DFT results

Compound; System; Theory; Remark; Result
monoclinic hafnium oxide; Si(Hf)–Zr(Hf) center, defect charge 0, C1 point symmetry; PBEsol at r2SCAN's lattice; the structure may be metastable in r2SCAN; interatomic distance d_Si–O from the defect Si, averaged over 3 adjacent O atoms 1.685 Å
monoclinic zirconia; F(O)–Si(Zr) center, defect charge -1, O site with CN = 4, C1 point symmetry; RPBE at r2SCAN's lattice; -; "interatomic distance d_Si–O from the defect Si, averaged over 3 adjacent O atoms 1.783 Å; interatomic distance d_F–Zr from the defect F, averaged over 2 adjacent Zr atoms 2.217 Å"